Computed values

Q: What does HSE06 give for orthorhombic Sc4ZnPt7 in No. 44 (middle pair)?
A: The mean density of states in a window of roughly ±0.4 eV centred on E_F is 0.231 states/eV per atom.

Task: estimate the PET-MAD-S 1.6 (machine-learned potential) result for hexagonal SrMgSi4 in No. 191.
Answer: atomic volume 19.5 Å3/atom

Task: estimate the HSE06 result for CaNi4Sn2 in I4/mcm.
Answer: mean density of states in a window of roughly ±0.4 eV centred on E_F 0.391 states/eV per atom

Task: estimate the HSE06 result for the (11-20) facet of hexagonal Ag3Cu in No. 187 (5.6 Å film).
Answer: calculated electronic band gap 0.00 eV

Task: estimate the r2SCAN+SOC result for neutral antisite Si on the Ge sublattice (next to 2 Ge and 2 Sn) in monoclinic Sn5Ge5Si2 in No. 8 (36-atom cell).
Answer: mean density of states in a window of roughly ±0.4 eV centred on E_F 0.065 states/eV per atom

Task: estimate the r2SCAN result for the (1 0 0) facet of tetragonal Mg2AuGaSe4 in No. 121 (5.9 Å film).
Answer: calculated electronic band gap 1.93 eV

Q: What does optB86b-vdW give for an As substitutional on S in tetragonal Hg5S2Te3 in No. 119 (1 in 10) (remark: doubtful: it includes the strain energy of another functional's geometry)?
A: The ΔE_sub is 1.01 eV.

Task: estimate the HSE06 result for monoclinic MgPd7Sb2As2 in No. 12.
Answer: mean density of states in a window of roughly ±0.4 eV centred on E_F 0.364 states/eV per atom

Q: What does rVV10 give for Cd substituting for Ge in beta-MoGe2 in I4/mmm (1 in 18) (remark: doubtful: it includes the strain energy of another functional's geometry)?
A: The ΔE_sub is 1.14 eV.

Task: estimate the HSE06 result for a B substitutional on Si (site 1 of 4) in orthorhombic Ge2Si2C in No. 44 (1 in 20).
Answer: mean density of states in a window of roughly ±0.4 eV centred on E_F 0.073 states/eV per atom

Task: estimate the PET-OMAD-S (machine-learned potential) result for the (1 0 1) facet of tetragonal La3W2N6 in No. 139 (11.7 Å film).
Answer: γ_surf 0.96 J m⁻²

Task: estimate the r2SCAN result for a neutral Sc-on-Ga antisite in Sc2CoGa in Fm-3m (32-atom cell) (remark: not the ground state).
Answer: average displacement of first-nearest-neighbor atoms away from the defect site 0.088 Å and largest displacement of a host atom 0.088 Å